We ran AM05 on Cu incorporated on the Ni sublattice (Cu<sub>Ni</sub>) (next to 4 Co, 4 Ni and 4 Pt) in Co<sub>3</sub>Pt<sub>2</sub>Ni<sub>3</sub> (P-4m2, no. 115) (16.7% Cu-doped, under +0.8% (001) epitaxial strain) and found that its density of states within about 0.4 eV of the Fermi level is 1.150 states/eV per atom, its spin polarisation near the Fermi level is -55.74 %, its net spin moment of the cell is 15.38 μB and its largest spin moment on one atom is 1.831 μB.

When RhCuAl<sub>4</sub> (I422, no. 97) is calculated with r2SCAN, the density of states within about 0.4 eV of the Fermi level is 0.378 states/eV per atom.

When V2MnFe (P4/mmm) is calculated with PBE, the density of states within about 0.4 eV of the Fermi level is 0.899 states/eV per atom, the spin polarisation near the Fermi level is 33.13 % and the largest spin moment on one atom is 0.923 μB.

When a neutral N vacancy (V<sub>N</sub>) in GaAlNAs (R3m, no. 160) (28-site supercell) is calculated with PBE, the density of states within about 0.4 eV of the Fermi level is 0.149 states/eV per atom.

When SiC (Pmma) is calculated with PBEsol, the density of states within about 0.4 eV of the Fermi level is 0.151 states/eV per atom.

When InGaBi<sub>2</sub> (R-3m, no. 166) is calculated with r2SCAN, the density of states within about 0.4 eV of the Fermi level is 0.539 states/eV per atom.

We ran revPBE on Au incorporated on the Ag sublattice (Au<sub>Ag</sub>) (site 1 of 3) in Ag<sub>2</sub>CuSn (Pmm2, no. 25) (25% Au substitution) and found that its density of states within about 0.4 eV of the Fermi level is 0.284 states/eV per atom.

When a neutral Hf vacancy (V<sub>Hf</sub>) (site 1 of 2) in Hf<sub>3</sub>ZrC<sub>4</sub> (R-3m, no. 166) (32-site supercell) is calculated with r2SCAN, the density of states within about 0.4 eV of the Fermi level is 0.283 states/eV per atom.

We ran r2SCAN on Ta incorporated on the Mo sublattice (Ta<sub>Mo</sub>) (site 1 of 2) in Nb<sub>2</sub>W<sub>3</sub>Mo<sub>2</sub> (Fmm2, no. 42) (25% Ta substitution) and found that its density of states within about 0.4 eV of the Fermi level is 0.560 states/eV per atom.

We ran PBE on Ru<sub>2</sub>Pt (R32, no. 155) and found that its density of states within about 0.4 eV of the Fermi level is 1.113 states/eV per atom.

We ran LDA on Sn incorporated on the As sublattice (Sn<sub>As</sub>) in TaNbAsP (Imm2, no. 44) (11.1% Sn substitution) and found that its density of states within about 0.4 eV of the Fermi level is 0.275 states/eV per atom.

When Mo<sub>3</sub>Fe<sub>2</sub>CoB<sub>3</sub> (Amm2, no. 38) is calculated with LDA (VWN), the density of states within about 0.4 eV of the Fermi level is 0.785 states/eV per atom, the spin polarisation near the Fermi level is -0.21 % and the largest spin moment on one atom is 0.995 μB.